Al7BN8 (Cm, No. 8), sodium at the boron position (NaB) / DD-RSH-CAM / trap level E_t − E_v (0/+1) 1.37 eV / trap depth E_c − E_t (0/+1) 4.59 eV / trap level E_t − E_v (−2/0) 2.13 eV / trap depth E_c − E_t (−2/0) 3.83 eV